DFT results

Crystal	System	Functional	Remark	Result
an O vacancy in amorphous InGaZnO4 (cooled at 3 K/ps)	168-atom sample no. 2	r²SCAN	a learned potential made the glass; not checked against measurements	⟨E⟩ over all locally relaxed O sites minus E of the most stable configuration found, charge state +2 1.69 eV; site-to-site standard deviation of the energy across all O sites, charge state +2, local relaxation only 0.84 eV
missing oxygen atom in amorphous In-Ga-Zn oxide with In, Ga and Zn in the atomic ratio 1:3:2	168-atom model no. 1	r²SCAN	a learned potential made the glass; not checked against measurements	⟨E⟩ over all locally relaxed O sites minus E of the most stable configuration found, charge state +2 1.65 eV; site-to-site standard deviation of the energy across all O sites, charge state +2, local relaxation only 0.69 eV
O vacancy in amorphous In–Zn–O with a cation ratio In:Zn of 1:3	153-atom model no. 7	r²SCAN	a learned potential made the glass; not checked against measurements	⟨E⟩ over all locally relaxed O sites minus E of the most stable configuration found, charge state +2 1.85 eV; site-to-site standard deviation of the energy across all O sites, charge state +2, local relaxation only 0.75 eV
an O vacancy in amorphous In-Ga-Zn oxide (In:Ga:Zn = 3:2:1)	174-atom sample no. 4	r²SCAN	a learned potential made the glass; not checked against measurements	⟨E⟩ over all locally relaxed O sites minus E of the most stable configuration found, charge state +2 1.53 eV; site-to-site standard deviation of the energy across all O sites, charge state +2, local relaxation only 0.70 eV
interstitial H in amorphous Ga-Zn oxide (Ga:Zn = 1:1)	162-atom sample no. 7	r²SCAN	a learned potential made the glass; not checked against measurements	⟨E⟩ over all O sites minus E of the most stable configuration found, charge state +1 0.84 eV; σ(E) across all O sites at charge +1 0.35 eV
H interstitial in an amorphous Ga-Zn mixed oxide (Ga:Zn = 5:1 by moles of metal)	174-atom model no. 8	r²SCAN	a learned potential made the glass; not checked against measurements	⟨E⟩ over all O sites minus E of the most stable configuration found, charge state +1 0.84 eV; σ(E) across all O sites at charge +1 0.38 eV